compound  symmetry  functional  largest screened d-shell local moment in the paramagnetic phase [Bohr magnetons]  max. instantaneous d moment [Bohr magnetons]  quasiparticle mass enhancement
VTaS4  P2/c  PBEsol+DMFT  0.885  2.011  1.623